Simulation summary

formula, space group, case, functional, result
V₂Ga₃Al₄, C2/m, -, DFT-r2SCAN, stiffness coefficient c46 7.4 GPa
Ba2DyNbO6, Fm-3m, -, DFT-r2SCAN, energy separation ΔE to the next valence band 0.00 eV
CH2CoO3, R-3, -, r2SCAN+U+rVV10, H–O nearest-neighbor distance 0.97 angstrom; H–C nearest-neighbor distance 1.10 angstrom; C–O nearest-neighbor distance 1.25 angstrom; Co–O nearest-neighbor distance 2.03 angstrom
Mg₂ScS₃, P3̄m1, -, DFT-r2SCAN, ρλ figure of merit along the worst transport axis 195 ×10⁻¹⁶ Ω m²
LaYPdAu, F-43m, -, DFT-r2SCAN, La 5d electron count per atom (filled states) 2.4; occupied La 5d band center relative to the Fermi level -2.41 eV; La 4f electron count per atom (filled states) 0.2; occupied La 4f band center relative to the Fermi level -2.36 eV; Y 4d electron count per atom (filled states) 1.8; occupied Y 4d band center relative to the Fermi level -2.40 eV
Ba₃Sn₂P₄, P2₁/c, -, r2SCAN+rVV10, stiffness coefficient c46 11.0 GPa
SrLuAuSe₃, P2₁/m, -, r2SCAN+rVV10, occupied Se 4p band center relative to the valence band maximum -2.95 eV
C₈H₈CuN₆O₄, P2₁/c, -, r2SCAN+rVV10, magnetization M 0.04 μB/atom
ErPt₂Si₂, P4/nmm, -, DFT-r2SCAN, spectral reflectance R(λ) at 450 nm 36 %; spectral reflectance R(λ) at 550 nm 41 %; spectral reflectance R(λ) at 633 nm 47 %; spectral reflectance R(λ) at 650 nm 48 %
BaInSn₆, Amm2, -, DFT-r2SCAN, Ba 5p electron count per atom (filled states) 6.0; occupied Ba 5p band center relative to the Fermi level -13.98 eV; In 5s electron count per atom (filled states) 1.4; occupied In 5s band center relative to the Fermi level -4.79 eV; In 5p electron count per atom (filled states) 1.8; occupied In 5p band center relative to the Fermi level -3.63 eV
C₁₁H₇Cl₃N₂O, P1̄, -, r2SCAN+rVV10, formation energy from the elements -0.09 eV/atom
Ti₄GaN₂, Cmcm, -, DFT-r2SCAN, absorptive part of the interband relative permittivity at 3 eV 14; absorptive part of the interband relative permittivity at 5 eV 8.6
ScPt2Si2, P4/nmm, -, DFT-r2SCAN, Pt–Si nearest-neighbor distance 2.33 angstrom; Sc–Si nearest-neighbor distance 2.93 angstrom
CsK2InBi2, Ibam, -, r2SCAN+rVV10, calculated band gap Eg 0.45 eV
Y2Ir2Al, C2/c, -, DFT-r2SCAN, spectral reflectance R(λ) at 450 nm 46 %; spectral reflectance R(λ) at 550 nm 43 %; spectral reflectance R(λ) at 633 nm 51 %; spectral reflectance R(λ) at 650 nm 52 %
La6Ni3Sn14, Pmm2, 119Sn Mössbauer spectrum, DFT-r2SCAN, mean isomer shift δ with respect to CaSnO₃ or SnO₂ 2.14 mm/s